DFT results

SCAN+rVV10 gives monoclinic K<sub>4</sub>Pd<sub>2</sub>TeSe<sub>3</sub> [#8] (remark: doubtful: it includes the strain energy of another functional's geometry) an alloy formation enthalpy from the Cmc21 parent compounds K<sub>2</sub>PdSe<sub>2</sub> and K<sub>2</sub>PdTe<sub>2</sub> of 9.708 meV atom⁻¹.
hybrid DFT (HSE06) gives a (001)-oriented film of ScPdGa (about 8 Å thick, with Al for the outermost Ga) a computed bandgap energy of 0.00 eV.